Formula; Space group; Method; Electron band mass [m₀]
tetragonal LiCuAl₂S₄; I-4; MS0; 0.43
Rb2KAu3Bi2; R-3m; PBEsol; 0.24